{"compound": "Si2CGe", "space_group": "P-4m2", "system": "-2% biaxial strain in the (001) plane", "method": "DFT (LDA)", "electronic DOS in a window of about ±0.2 eV centered on the Fermi energy [states/eV per atom]": 0.234, "strain energy E_s [meV atom⁻¹]": 8.042, "⟨σ_∥⟩ (tension positive) [GPa]": -3.836}
{"compound": "Fe2Co3Ag3", "space_group": "P4mm", "method": "DFT-PBEsol", "electronic DOS in a window of about ±0.2 eV centered on the Fermi energy [states/eV per atom]": 0.789, "maximum local spin moment [μ_B]": 2.947}
{"compound": "InNi2Sb", "space_group": "Fm-3m", "system": "at 4 GPa", "method": "DFT-PBE", "electronic DOS in a window of about ±0.2 eV centered on the Fermi energy [states/eV per atom]": 0.496, "average Fermi velocity [10⁵ m/s]": 4.683}
{"compound": "CuAgCeGe2", "space_group": "I-4m2", "method": "DFT-PBE", "remark": "doubtful", "electronic DOS in a window of about ±0.2 eV centered on the Fermi energy [states/eV per atom]": 1.542, "spin polarization near the Fermi level [%]": 78.44}
{"compound": "PtNi3", "space_group": "Pm-3m", "system": "on the lattice of Ni3Fe", "method": "DFT-PBEsol", "electronic DOS in a window of about ±0.2 eV centered on the Fermi energy [states/eV per atom]": 1.590, "spin polarization near the Fermi level [%]": -47.96, "maximum local spin moment [μ_B]": 0.524, "intraband plasma frequency ω_p (isotropic average) [eV]": 6.982, "orientationally averaged ρλ figure of merit [10⁻¹⁶ Ω m²]": 4.265}
{"compound": "Ga2Co3Mn3", "space_group": "P-4m2", "method": "DFT-PBEsol", "electronic DOS in a window of about ±0.2 eV centered on the Fermi energy [states/eV per atom]": 1.168, "spin polarization near the Fermi level [%]": -19.36, "maximum local spin moment [μ_B]": 2.650}
{"compound": "rhombohedral Sb", "system": "-2% biaxial strain in the (0001) plane", "method": "PBE+SOC", "remark": "doubtful", "electronic DOS in a window of about ±0.2 eV centered on the Fermi energy [states/eV per atom]": 0.153}
{"compound": "cubic RuSrO3", "system": "at 5 GPa", "method": "DFT (LDA)", "electronic DOS in a window of about ±0.2 eV centered on the Fermi energy [states/eV per atom]": 0.666, "spin polarization near the Fermi level [%]": 12.64, "maximum local spin moment [μ_B]": 0.889, "experiment": "RuSrO3 (perovskite, Pnma) at ambient pressure: ordered moment = 1.4 μB (for Ru, neutron diffraction)"}